DFT results

Formula & Symmetry & Case & Functional & Calculated smallest direct gap [eV] \\
\hline
NaGeSb & P63mc & +1% biaxial strain in the (0001) plane & r2SCAN & 0.485 \\